compound  system  theory  remark  result
clean Si(100)-p(2×2) surface with asymmetric dimers  F atom (bonded to C; one of 2 alike) of intact adsorbed CF2, surface coverage 0.85 nm⁻²  r²SCAN ΔSCF on r²SCAN+rVV10 geometries  not checked against measurements  ΔE_B(F 1s) relative to C-bonded F in CF₂ gas -4.34 eV; initial-state term of ΔE_B(F 1s) relative to F attached to C in CF₂ gas -1.37 eV; final-state contribution to the F 1s core-level shift relative to F bonded to C in gas-phase CF₂ -2.97 eV
the reaction Al(EtCp)* → Al* + (EtCp)* on Al/Ir-terminated IrAl(110)  -  r²SCAN+rVV10//rev-vdW-DF2  the same calculation in rev-vdW-DF2 missed its lab check; the saddle has no imaginary mode on a rigid slab  activation energy (E_a) relative to the adsorbed reactant state 1.34 eV; TS energy vs. gas-phase reactant -2.81 eV
gaseous GaMeEt  name: ethyl(methyl)gallium  ωB97X-D3(BJ)  -  vibrational zero-point energy 2.711 eV
H at the coincidence interface of Al(111) with Al2-terminated α-Al2O3(0001)  lowest-energy interstitial position, area per solute 0.83 nm², commensurate at 3:1 surface cells, twist angle of 30°, in-plane strains of 2.8% and 2.8% in Al₂O₃  r²SCAN  not checked against measurements; an idealized interface, with no sites tried inside the Al2O3; the interface's composition is only metastable  ΔE_seg from a bulk Al interstitial site (negative = attractive) -0.73 eV
pristine Pt(111)  one impact of a neutral 6.8 eV Xe atom, incidence angle 45° from the surface normal, impact parameters 0.89 and 1.11 Å to two top-layer Pt atoms, slab at 0 K  r²SCAN molecular dynamics  one trajectory, not a mean  total kinetic energy of the atoms remaining at the end of the 376 fs trajectory 1.53 eV; rise in the system's potential energy when the run ends at 376 fs 1.23 eV; time-integrated power lost through damping to the surrounding solid at the end of the 376 fs trajectory 0.66 eV
gas-phase EI fragmentation pathway ZrHF + e⁻ → ZrF + H⁺ + 2e⁻  -  ωB97M-V//ωB97X-D3(BJ)  not checked against measurements; a ground state's spin is unsure  0 K thermochemical threshold energy 16.39 eV
a 5-atom Co cluster on Al(111)  lowest heaped or upright form  r²SCAN+rVV10  -  r_min(Co-Co) within the cluster 2.27 Å; distance to the nearest surface Al atom 2.36 Å; net spin magnetisation of the cluster by Hirshfeld partitioning 8.9 μB; metal–support adhesion energy of the whole cluster, with the free cluster held in its adsorbed shape (positive if bound) 8.56 eV
interstitial F at the Σ7 (321)[-111] symmetric tilt grain boundary in CsCl-type NiAl  segregant areal density 1.09 nm^-2  r²SCAN + Landauer transport  this method missed its lab check on pure metals' clean boundaries; may not be converged  impurity-induced excess boundary resistance (resistance × area) 0.104 fΩ m²; RA 0.843 fΩ m²; mean reflection coefficient for electrons 46.8 %; area-normalized Landauer conductance 0.5551 ×10¹⁵ S/m²